tetragonal Ta₂Ni(110)/monoclinic CaGa₄O₇(201̄) interface | r2SCAN+rVV10 | smallest cross-interface atomic separation: 1.94 Å | interface dipole: 0.49 eV
hexagonal MoP(0001)/monoclinic Y₂MoO₆(110) interface | r2SCAN+rVV10 | smallest cross-interface atomic separation: 2.03 Å | interface dipole: -0.76 eV
cubic Co₂MnGa(100)/tetragonal Co₂B(101) interface | r2SCAN+rVV10 | ideal work of separation (W_sep): 4.76 J m-2 | smallest cross-interface atomic separation: 1.98 Å | work function difference (film minus the substrate): -0.14 eV
tetragonal MgSiAs₂(100)/chalcopyrite MgGeAs₂(100), lattice match 3 | r2SCAN+rVV10 (remark: not checked against measurements) | valence band lineup (film measured from the substrate): -0.19 eV | conduction band lineup (film measured from the substrate): 0.04 eV
CuAu-I-type MnPt(110) on hexagonal ZnS(101̄0) [4H polytype] | r2SCAN+rVV10 with HSE06 band edges (remark: this method failed a lab check: a barrier's change between two metals on one substrate) | electron barrier height: 1.50 eV | hole barrier height: 1.94 eV
orthorhombic CrB(021) on hexagonal WS₂(0001) | r2SCAN+rVV10 with HSE06 band edges (remark: this method failed a lab check: a barrier's change between two metals on one substrate) | electron barrier height: 0.70 eV | hole barrier height: 0.81 eV
orthorhombic BaNb₂O₆(010)/cubic BaF₂(110) interface | r2SCAN+rVV10 | ideal work of separation (W_sep): 0.90 J m-2 | smallest cross-interface atomic separation: 2.11 Å | interface dipole: 1.73 eV
ML MoS₂ contacted by Ti(112̄0) | r2SCAN+rVV10 (remark: the sheet didn't stay whole) | rigid work of separation: 5.178 J m-2 | sheet-to-surface distance: 1.647 Å | WF of the contact: 3.286 eV | vacuum-level shift ΔE_vac upon sheet adsorption: 1.944 eV